DFT results

Task: estimate the r2SCAN+rVV10 result for the YAlO3(001)/Sb(0001) interface.
Answer: film–substrate separation 2.61 Å

Q: What does r2SCAN+rVV10 give for the corundum-type Ga2O3(0001)/Pt(111) interface?
A: The film–substrate separation is 2.15 Å.

Q: What does r2SCAN+rVV10 give for the HfGeO4(001)/Ni(111) interface?
A: The film–substrate separation is 1.92 Å.

Task: estimate the r2SCAN+rVV10 result for Ir(111) on Na2O(111) (antifluorite structure).
Answer: film–substrate separation 2.92 Å

Q: What does r2SCAN+rVV10 give for the MgO(001)/Os(0001) interface?
A: The film–substrate separation is 3.01 Å.

Q: What does r2SCAN+rVV10 give for the MgO(001)/Bi(0001) interface?
A: The film–substrate separation is 3.31 Å.

Task: estimate the r2SCAN+rVV10 result for the CaWO4(001)/Rh(001) interface.
Answer: film–substrate separation 1.96 Å

Q: What does r2SCAN+rVV10 give for the tetragonal zirconia-type ZrO2(101)/Ni(001) interface?
A: The film–substrate separation is 1.56 Å.

Q: What does r2SCAN+rVV10 give for the BeO(10−10)/Ru(0001) interface?
A: The film–substrate separation is 2.37 Å.

Task: estimate the r2SCAN+rVV10 result for Ag(111) on LiGaO2(100) (β-NaFeO2 structure).
Answer: film–substrate separation 2.23 Å

Q: What does r2SCAN+rVV10 give for Ir(111) on MgO(110) (rock salt structure)?
A: The film–substrate separation is 2.26 Å.

Q: What does r2SCAN+rVV10 give for the SrO(001)/Mo(110) interface?
A: The film–substrate separation is 2.44 Å.

Q: What does r2SCAN+rVV10 give for the polar orthorhombic hafnia-type ZrO2(100)/Rh(111) interface?
A: The film–substrate separation is 1.69 Å.

Q: What does r2SCAN+rVV10 give for the BeO(10−10)/Pt(111) interface?
A: The film–substrate separation is 2.32 Å.

Task: estimate the r2SCAN+rVV10 result for Ir(111) on ZrO2(101) (tetragonal zirconia structure).
Answer: film–substrate separation 2.06 Å

Q: What does r2SCAN+rVV10 give for the rutile-type TiO2(101)/TiN(001) interface?
A: The film–substrate separation is 1.83 Å.